DFT results

1. FPb3Sr5 (space group Fmmm), point defect Sb(Pb) (9-fold site), 1 out of 12: r2SCAN+SOC DOS within ~0.4 eV of EF 0.430 states/eV per atom
2. CoAgAl3 (space group P3m1), Sn substituting for Al (8-fold site), 1 in 18: GAM DOS within ~0.4 eV of EF 0.332 states/eV per atom
3. Sc4RuCu2Ga (space group R-3m), Ge substituting for Ga, 1 in 4: r²SCAN DOS within ~0.4 eV of EF 0.565 states/eV per atom
4. Ga2PdRu (space group Fm-3m), point defect Ga(Ru)^{0}, calculated in a cell of 32 atoms: GGA-PBEsol DOS within ~0.4 eV of EF 0.454 states/eV per atom
5. ordered GaAs0.375Sb0.625 (space group P1), point defect V(Ga)^{0} (site 6 of 8), calculated in a cell of 32 atoms: HSE12 DOS within ~0.4 eV of EF 0.179 states/eV per atom
6. MoN (space group Pm-3m): r²SCAN DOS within ~0.4 eV of EF 0.350 states/eV per atom
7. Ba2FeO6Ru (space group Fm-3m), point defect S(O), 1 out of 24: TM (remark: not the ground state) DOS within ~0.4 eV of EF 0.407 states/eV per atom, spin polarisation in the vicinity of the Fermi level 33.96 %, maximum atom-resolved spin moment 3.760 Bohr magnetons
8. Ce2CuInPt (space group Pmc2_1): HSE (remark: doubtful: the average over energy may be far from the value at the Fermi level itself, and can even change the other way) DOS within ~0.4 eV of EF 1.162 states/eV per atom
9. Ni3Au3Te8 (space group R-3m), In substituting for Au (6-fold site), 1 in 6: GGA-PBEsol DOS within ~0.4 eV of EF 0.598 states/eV per atom
10. C5HfNbTi3 (space group I4mm): HSE DOS within ~0.4 eV of EF 0.162 states/eV per atom
11. InIr4Se8 (space group I-4m2), point defect Pt(Ir), 1 out of 8: GGA-PBEsol DOS within ~0.4 eV of EF 0.435 states/eV per atom
12. Cu2LaPt3 (space group P6/mmm): r2SCAN+SOC DOS within ~0.4 eV of EF 0.487 states/eV per atom
13. CInNbV (space group P-3m1): GGA-PBEsol DOS within ~0.4 eV of EF 0.581 states/eV per atom, G_VRH 100.4 GPa, Young's modulus (Voigt–Reuss–Hill average) 249.0 GPa, elastic constant C11 284.3 GPa, elastic constant C12 68.71 GPa, elastic constant C13 114.6 GPa
14. Mo15Nb (space group Pm-3m), point defect Nb(Mo)^{0} (site 2 of 4), calculated in a cell of 32 atoms: r2SCAN+D3(BJ)-ATM DOS within ~0.4 eV of EF 0.524 states/eV per atom
15. Al6TaTi5 (space group Cmmm), point defect Zr(Ti) (next to 8 Al, 1 Ta and 3 Ti), 1 out of 15: mBEEF DOS within ~0.4 eV of EF 0.699 states/eV per atom
16. Ge3Hf3Ti2 (space group P6_3/mcm), point defect Sn(Ge), 1 out of 12: vdW-DF2 DOS within ~0.4 eV of EF 0.677 states/eV per atom